Calculated properties

Crystal, Space group, System, Theory, Remark, Result
(101̄0)-oriented InAlN₂ surface, "R3̄m, #166", 5.4 Å thick layer, DFT (PBE), -, mean distance to the closest neighbouring atom 1.969 Å; slab thickness between the outermost nuclei 6.529 Å; smallest interatomic separation 1.802 Å
PdPtF₆, "R3̄, #148", -, DFT (r2SCAN), doubtful: it includes the strain energy of another functional's geometry, formation energy -1.39 eV per atom